DFT results

NiAl (nickel monoaluminide) (No. 221), Mo diffusion via vacancies, on Ni's site, paired with a vacancy of Ni by DFT (r2SCAN) (remark: not checked against measurements) -> Eb(solute–vacancy), with Eb > 0 for attraction 0.11 eV